PBEsol ΔSCF on r2SCAN+rVV10 geometries predicts that a C atom (in C7H12NOZr; bonded to 3 H and N; one of 2 alike) of the adsorbed product of the step O-Zr(C5H5)(NMe2)2* + H2O → O-Zr(C5H5)(NMe2)(OH)* + HNMe2 (earlier: ZrCp(NMe2)3 binds at O-H and loses NMe2 as HNMe2) on OH-terminated amorphous Ta2O5 (4.7 OH nm⁻²) (adsorption density 0.79 nm⁻²) (remark: its lab check passed, but had no case like this; one small patch, and a learned potential made the glass; the surface is metastable, as it has a lower form; the product may have lower forms) has a core-level C 1s binding energy (from the vacuum level of the adsorbate-free surface, calibrated to one measured line) of 290.42 eV.

optB88-vdW//rev-vdW-DF2 predicts that the decomposition of adsorbed cyclo[CH(O)CH2CH2CHCHCH2CH2CH] to adsorbed 1,5-cyclooctadiene and adsorbed O on Ir(100) (cod: 1,5-cyclooctadiene) (remark: not checked against measurements) has a reaction energy (each species adsorbed separately) of -0.61 eV.

DD-RSH-CAM gives a substitutional B impurity at the Bi site in Bi1 Sb1 Te3 [P2/m] (alloy with an ordered atomic arrangement) (remark: a further charge may be stable; this method missed its lab check) an only stable charge of 0.00 e.

GGA-PBEsol gives wurtzite Zn0.67Mg0.33O with Ga on 4.17% of the cation sites and compensating vacancies on 2.08% of the cation sites (stress-free, one quasi-random Zn29Mg16Ga2O48 cell, uniform polarization reversal through the layered hexagonal structure) (remark: not checked against measurements) a switching barrier of 45.7 meV per formula unit and an energy of the reversed state relative to the start, with the dopants left in place of -1.6 meV per formula unit.

HSE gives an O vacancy near the interface of ZrO2/SiO2 on Si(001) (1.0 Å into the amorphous ZrO2 from interface 3, the second interface of SiO2 with ZrO2, at a site bonded to 1 Si + 2 Zr) (remark: one site in one model) a net spin moment (charge state 0) of 0.00 μB and a shortest distance across the vacancy, Si-Zr (charge state 0) of 3.08 Å.

r2SCAN+rVV10//rev-vdW-DF2 gives Al(C2H5)3(ads) on (Al,Rh)-terminated RhAl(110) with PF3(ads) already present at 3.0 nm⁻² (A = 1.01 nm²) (remark: the same calculation in rev-vdW-DF2 missed its lab check on clean surfaces; a bond is so stretched that an adsorbate may be little more than its pieces; the layer rearranges into a higher form than its reference, and a lower one may exist; an adsorbed state may be short-lived; it may split as it lands) an adsorption energy (negative if bound) of -1.30 eV and a change in adsorption energy from the clean surface (positive if weaker) of 0.68 eV.

PBEsol on HSE06 geometries gives a complex of a substitutional Ga impurity at the Al site and a substitutional Cl impurity at the O site in alpha-alumina (charge +2, spin 1/2, about C1 symmetry, nucleus: Al with 6 O at 1.81 to 2.02 Å, 1.86 Å from the atom with the most spin) a net spin on the atom (in its Voronoi cell) of -0.004 electrons.

TASK gives interstitially incorporated O close to where an amorphous HfO2 film meets a single layer of WS2 (0.3 Å into the monolayer WS2 from interface 1, bonded to 3 Hf at charge +1, bonded to 3 Hf at charge -2) (remark: one site in one model; a metastable level in HSE06; the glass itself may hold the carrier; its depth differs with its charge; the same calculation in HSE06 missed its lab check) a transition level above valence band of monolayer WS2 (-1/-2) of 0.03 eV.